Fm-3m Al(111) on R-3m Ba3As2O8(0001) was studied in r2SCAN+rVV10, where its shortest distance across equals 2.00 Å and its interface dipole equals 3.50 eV. Within r2SCAN+rVV10, the tetragonal In (110)/monoclinic Nb6C5 (021) interface is found to have a work of separation of 2.05 J/m², a shortest distance across of 2.31 Å and a contact potential of 0.705 eV. Within r2SCAN+rVV10, monolayer Mo0.25W0.75Se2 stacked on monolayer ZrNI is found to have a binding energy of 16.2 meV/Å², a spacing of 3.68 Å and an interface dipole of 0.0751 eV. the tetragonal NbO2 (100)/TiO2 (100) (P42/mnm) interface was studied in r2SCAN+rVV10, where its work of separation equals 1.08 J/m², its shortest distance across equals 1.98 Å and its interface dipole equals -1.44 eV. orthorhombic FeAl3Si2 (001)/tetragonal CdZnTe2 (001) [zincblende (100)], lattice match 3 was studied in r2SCAN+rVV10 with HSE06 band edges (remark: this method failed a lab check: a barrier's change between two metals on one substrate), where its electron barrier equals 0.178 eV and its hole barrier equals 1.35 eV. GaAs/GaAs0.8125Sb0.1875 on AlAs0.875P0.125(001) was studied in HSE06 + SOC, where its electron barrier from the first layer into the second equals -0.0104 eV, its hole barrier from the first layer into the second equals -0.308 eV, its calculated first layer's gap equals 1.31 eV and its calculated second layer's gap equals 0.996 eV. the tetragonal Hf3Ge2 (110)/monoclinic ScAl3N4 (010) [wurtzite (11-20)] interface was studied in r2SCAN+rVV10 (remark: this method failed a lab check: work of separation), where its work of separation equals 2.32 J/m². Within r2SCAN+rVV10 with HSE06 band edges, R-3m RbErO2(0001) on R-3m NaTmS2(10-14), fit 3 (remark: 4f levels left out) is found to have a valence offset (film less substrate) of 2.26 eV and a conduction offset (film less substrate) of 4.18 eV. the a-SiO2/a-HfO2 heterostructure with a ternary oxide interlayer of 50 cation% Ac and 50 cation% Ce was studied in DFT (r2SCAN) (remark: a learned potential made the glass), where its threshold shift equals -0.561 V, its added thickness equals 3.16 Å and its energy per cation from its crystalline oxide equals -0.135 eV. Within r2SCAN+rVV10 with HSE06 band edges, a film of cubic NbRuSb (110) on orthorhombic ZrO2 (110) is found to have a valence offset (film less substrate) of 3.63 eV and a conduction offset (film less substrate) of -0.877 eV. SrTiO3/YInO3, strained to YInO3 (001) was studied in a dielectric-dependent hybrid + SOC (remark: this method failed a lab check: barrier for electrons), where its electron barrier from the first layer into the second equals 1.23 eV. Within r2SCAN+rVV10, the cubic CeO2 (111)/hexagonal Sr3GaN3 (0001) interface is found to have a work of separation of 0.996 J/m², a shortest distance across of 2.11 Å and an interface dipole of 1.02 eV. a film of rhombohedral NaHF2 (01-12) on orthorhombic ZrO2 (100), lattice match 2 was studied in r2SCAN+rVV10 with HSE06 band edges, where its valence offset (film less substrate) equals -2.21 eV and its conduction offset (film less substrate) equals 1.70 eV. Within r2SCAN+rVV10, the tetragonal AgInTe2 (110)/cubic Si (110) interface is found to have a work of separation of 1.39 J/m², a shortest distance across of 2.42 Å and an interface dipole of -0.488 eV. Within r2SCAN+rVV10, Pnma BaH2(001) on I4/m Ga2Te5(100), fit 2 is found to have a work of separation of 0.284 J/m², a shortest distance across of 3.08 Å and an interface dipole of -0.847 eV. Within r2SCAN+rVV10, the cubic Al (100)/tetragonal NbIr (110) interface, lattice match 2 is found to have a work of separation of 4.95 J/m², a shortest distance across of 2.61 Å and a contact potential of -0.426 eV. Within a dielectric-dependent hybrid + SOC, β-AlGaO3/β-AlIn0.25Ga0.75O3 on β-Ga2O3(001) (remark: this method failed a lab check: barrier for holes) is found to have a hole barrier from the first layer into the second of 0.0386 eV. Fm-3m RbF(100) on I4/mmm Sr3Ti2O7(001) was studied in r2SCAN+rVV10 with HSE06 band edges, where its valence offset (film less substrate) equals -3.74 eV and its conduction offset (film less substrate) equals 0.546 eV. the hexagonal SrIn2P2 (0001)/cubic MgO (100) interface was studied in r2SCAN+rVV10, where its work of separation equals 0.559 J/m², its shortest distance across equals 2.29 Å and its interface dipole equals 1.50 eV. Cd4TeSe3 (space group Pmm2) was studied in HSE06 with spin-orbit coupling where it matters, averaged at 300 K, over all directions, where its mean hole mass in HSE06 equals 0.47 mₑ. Within r2SCAN+rVV10, the cubic SiC2N4 (100)/tetragonal Y2Ge2O7 (001) interface is found to have a shortest distance across of 1.61 Å. Within r2SCAN+rVV10, Tm2FeAl3 (space group P63/mmc) is found to have a work of adhesion to Al(001) by r2SCAN+rVV10 of 2.33 J/m², an energy of the interface with Al(001) by r2SCAN+rVV10 of 0.51 J/m² and a wetting ratio with Al(001) by r2SCAN+rVV10 of 0.951. Within r2SCAN+rVV10, the hexagonal Nb2AlC (0001)/tetragonal Ga2AsP (112) [zincblende (110)] interface is found to have a shortest distance across of 2.50 Å and an interface dipole of 0.278 eV. Within r2SCAN+rVV10, Fm-3m Al(110) on P4/nmm LaOF(101) (remark: this method failed a lab check: work of separation) is found to have a work of separation of 1.05 J/m². a film of rhombohedral MgCN2 (11-20) on tetragonal SnO2 (101), lattice match 3 was studied in r2SCAN+rVV10 with HSE06 band edges, where its valence offset (film less substrate) equals 1.40 eV and its conduction offset (film less substrate) equals 3.57 eV. Within r2SCAN+rVV10, Fm-3m ZrO2(111) on P-3m1 PtS2(0001) is found to have a work of separation of 0.616 J/m², a shortest distance across of 3.00 Å and an interface dipole of 0.512 eV. Ge/AlAs0.875P0.125, strained to Ge (110) was studied in HSE06 + SOC (remark: this method failed a lab check: barrier for electrons), where its electron barrier from the first layer into the second equals -0.0393 eV. P63/mmc Mg(10-10) on Pm-3m RbCaF3(100) was studied in r2SCAN+rVV10 (remark: this method failed a lab check: work of separation), where its work of separation equals 0.568 J/m². Within r2SCAN+rVV10, ML ZrSe2/WSi2 (110) is found to have a unrelaxed work of separation of 0.942 J/m², a spacing of 2.67 Å, a work function of the contact of 4.29 eV and a change of vacuum level on adding the sheet of 0.757 eV. the Nb2V(110) surface (space group I4/mmm) was studied in DFT (r2SCAN), where its work function equals 4.51 eV. the orthorhombic YGe (001)/tetragonal Cu2ZnGeS4 (110) interface was studied in r2SCAN+rVV10 (remark: this method failed a lab check: work of separation), where its work of separation equals 1.24 J/m². Within r2SCAN+rVV10 with HSE06 band edges, cubic Au (111)/orthorhombic ScAlN2 (100) [wurtzite (11-20)] (remark: this method failed a lab check: a barrier's change between two metals on one substrate) is found to have an electron barrier of 2.90 eV and a hole barrier of 1.31 eV.